Computed values

Y3GaAl2N6 in P3m1 was studied in PET-OMat-S (machine-learned potential) (remark: without LO-TO splitting), where its highest phonon wavenumber at q = 0 (without LO–TO splitting) equals 763 cm^-1.
Within PBE, C2GeRe4SiY2 in Amm2, No. 38 (biaxial ε∥ = +1.6%, (001) plane) is found to have an a of 7.494 Å, a cell length b of 4.032 Å, a lattice parameter c of 10.75 Å, a volumetric mass density of 10.71 g cm⁻³, an average nearest-neighbor distance of 2.222 Å and a shortest Y–neighbor distance in the first coordination shell of 2.780 Å.
Within MACE-MPA-0 (machine-learned potential), O6Pb2SnZr in I4mm, No. 107 (biaxial ε∥ = -0.5%, (001) plane) is found to have a strain-induced change in total energy of 0.498 meV/atom and a mean biaxial stress (tension positive) of -1.078 GPa.
Within r2SCAN, Ba4InNbO8 in C2/m, No. 12 (at 6 gigapascals) (remark: doubtful) is found to have a hole effective mass (harmonic mean over directions) of 1.620 m0.
Within HSE06@PBE, CdCl4Zn in C2/m, No. 12 is found to have a calculated Eg (direct) of 5.209 eV.
Within PET-MAD-S 1.6 (machine-learned potential), Al2GaInSb4 in P1, No. 1 (P1 ordered phase, 50% dissimilar pairs) is found to have an E_f of -0.24 eV per atom.
Within LDA, HgSO4 in F-43m (remark: without LO-TO splitting) is found to have a highest phonon wavenumber at q = 0 (without LO–TO splitting) of 1147 cm^-1.
Within r2SCAN+SOC, Ag5Ir5NaY in Cmm2, No. 35 (at 6 gigapascals) is found to have an electronic DOS in a window of about ±0.4 eV centered on the Fermi energy of 0.573 states/eV per atom.
Cs2O6SSeZn in R-3m, No. 166 (biaxial ε∥ = +1%, (0001) plane) was studied in LDA, where its calculated Eg (direct) equals 3.743 eV.
AsCu6P in P4/mmm, No. 123 was studied in SCAN, where its electronic DOS in a window of about ±0.2 eV centered on the Fermi energy equals 0.286 states/eV per atom.
Within PET-OMat-S (machine-learned potential), Mg2PbBiBr3 in P4/mmm is found to have a GH of 16.19 GPa, a Young's modulus E in the Hill approximation of 41.36 GPa, an elastic modulus C11 of 78.45 GPa, an elastic modulus C12 of 16.43 GPa, an elastic modulus C13 of 12.25 GPa and an elastic modulus C33 of 48.19 GPa.
Within PBEsol, WTiO4 in Pnc2 is found to have an E_f of -2.48 eV per atom.
Al2AsSb in P3m1, No. 156 (at the lattice parameters of Ga2AsSb) was studied in PBEsol, where its average nearest-neighbor distance equals 2.508 Å and its ⟨dNN⟩ (Al site, 4-fold coordination) equals 2.556 Å.
As measured, NNb (phase not stated) has a formation enthalpy of -59 kcal/mol, or -1.28 eV/atom (298 K). Within BLYP, WC-type NNb (remark: doubtful: it includes the strain energy of another functional's geometry) is found to have an E_f of -1.03 eV per atom.
Al5P4As in I-4 was studied in PBE (remark: doubtful), where its electron effective mass equals 0.33 m0.
As measured, Li2S (Fm-3m) has a density of 1.66 g/cm³ and a = 5.708 Å (antifluorite). Within PBE, antifluorite Li2S in Fm-3m is found to have a volumetric mass density of 1.642 g cm⁻³, an average nearest-neighbor distance of 2.471 Å, an a of 5.706 Å and a ⟨dNN⟩ (S site, 8-fold coordination) of 2.471 Å.
Experimentally, GaN (wurtzite, P63mc) has a band gap of 3.44 eV (300 K). rock-salt GaN in Fm-3m was studied in HSE06, where its calculated Eg (direct) equals 3.616 eV.
An isolated sheet of Bi2GeSTe3 (uniaxial strain of +4.5% in the sheet plane, transverse to the shortest primitive vector) was studied in LDA, where its strain-induced change in total energy equals 10.06 meV/atom and its uniaxial membrane stress (negative in compression) equals 3.489 N/m.
Within PBEsol, CrN3NbZr in Imm2, No. 44 (at the lattice parameters of TaNbCrN3) is found to have a total magnetic moment per atom of 0.32 μ_B/atom.
AlB3N4 in P-4m2 (-3% biaxial strain in the (110) plane) was studied in PBE, where its hole effective mass (harmonic mean over directions) equals 0.805 m0, its strain-induced change in total energy equals 28.09 meV/atom and its mean biaxial stress (tension positive) equals -21.43 GPa.
Within PBE, BIn5N6 in Cm, No. 8 is found to have a volumetric mass density of 6.680 g cm⁻³, an average nearest-neighbor distance of 1.922 Å, an a of 5.859 Å, a cell length b of 10.27 Å, a lattice parameter c of 5.834 Å and a β (conventional cell) of 108.6 °.
Within PBE, FeGe2Mn in P6/mmm, No. 191 (biaxial ε∥ = +0.5%, (0001) plane) is found to have an electronic DOS in a window of about ±0.4 eV centered on the Fermi energy of 0.832 states/eV per atom, a degree of spin polarisation around EF of -17.50 % and a maximum atom-resolved spin moment of 1.691 μ_B.
Within HSE06, a sheet of MnI2 is found to have an ionization potential (IP) of 6.50 eV.
Ca2HN in P-3m1, No. 164 (uniaxial [0001] strain of -3%) was studied in PBEsol, where its a equals 3.468 Å, its lattice parameter c equals 5.894 Å, its volumetric mass density equals 2.575 g cm⁻³, its average nearest-neighbor distance equals 2.428 Å, its shortest Ca–neighbor distance in the first coordination shell equals 2.365 Å and its distance from calcium to the furthest atom in its first coordination sphere equals 2.619 Å.
Within PBEsol+U, CrO6W in P4/mmm, No. 123 (biaxial ε∥ = -1%, (001) plane) is found to have a total magnetic moment per atom of 0.02 μ_B/atom.
GeSi5 in C2/m, No. 12 (uniaxial [010] strain of +1%) was studied in GFN1-xTB (tight binding), where its volume per atom equals 22.5 Å³/atom.
Within PBE, Fe17NdSm in R3m, No. 160 is found to have a volume per atom of 13.8 Å³/atom.
N4NbTa2Ti in R3m, No. 160 was studied in r2SCAN, where its a equals 3.076 Å, its lattice parameter c equals 30.42 Å, its volumetric mass density equals 11.16 g cm⁻³, its average nearest-neighbor distance equals 2.163 Å, its shortest Ta–neighbor distance in the first coordination shell equals 2.168 Å and its distance from tantalum to the furthest atom in its first coordination sphere equals 2.190 Å.
PbCd3Se2Te2 in Pm (-0.8% biaxial strain in the (010) plane) was studied in SevenNet-l3i5 (machine-learned potential), where its volume per atom equals 35.4 Å³/atom.
As measured, CLi (orthorhombic, Immm) has a formation enthalpy of -0.154 eV/atom (298.15 K). Within WC, CLi in F-43m, No. 216 (remark: doubtful: it includes the strain energy of another functional's geometry) is found to have an E_f of 2.54 eV per atom.
Within PBE, AlAs2Ga3P2 in Cm, No. 8 (uniaxial [001] strain of -1.5%) is found to have a volume per atom of 22.0 Å³/atom.
In the lab, InN (P63mc) shows a band gap of 0.67 eV (direct). Within B3PW91, hexagonal InN is found to have a calculated VBM–CBM gap of 1.09 eV.